## Zn2NbMg in No. 225
BEEF-vdW results
V/N: 16.8 Å3/atom

## CuTa in No. 129
RPA@r2SCAN results
formation energy per atom: 0.14 eV atom⁻¹

## TiZnCu2S4 in No. 121
PET-MAD-S 1.6 (machine-learned potential) results
remark: without LO-TO splitting
highest phonon wavenumber at q = 0 (without LO–TO splitting): 392 1/cm

## Pd3O8 in No. 148
SevenNet-l3i5 (machine-learned potential) results
remark: without LO-TO splitting
highest phonon wavenumber at q = 0 (without LO–TO splitting): 867 1/cm